Computed values

PBE0-D3(BJ)//ωB97X-D3(BJ) gives the dissociative attachment process e + SiCl₂BrI → Br⁻ + SiCl₂I in the gas phase (remark: not checked against measurements) a 0 K thermochemical threshold energy of 0.45 eV. ωB97M-V//ωB97X-D3(BJ) gives the gas-phase dissociative electron attachment e⁻ + ZrCpCl2 → ZrCl2 + Cp⁻ (remark: not checked against measurements) a 0 K thermochemical threshold energy of 3.02 eV.